compound & space group & method & result \\
\hline
Mn$_{2}$Fe$_{5}$O$_{12}$ & R3 & r²SCAN+U & highest magnetic moment on any atom 3.93 μB; volume magnetization μ$_{0M}$ 0.00 T; magnitude of the spin polarization at the Fermi level 100 %; E(lowest non-FM order) − E(FM) -151 meV per magnetic atom \\
VIr2Zn & Fm-3m & DFT-PBE & total magnetic moment per atom 0.24 μB/atom \\
cadmium dolomite (MgCd(CO$_{3}$)$_{2}$) & - & r²SCANh & theoretical smallest direct band-gap energy E$_{g}$,dir 6.30 eV; mass density 4.17 g/cm3; signed distance to the hull of all other phases (positive above) -6 meV per atom \\
ordered Hf$_{0.5}$Zr$_{0.5}$Br$_{2}$ & P$\bar{6}$m2 & r²SCAN+rVV10 & cell volume per atom 24.4 A^3/atom \\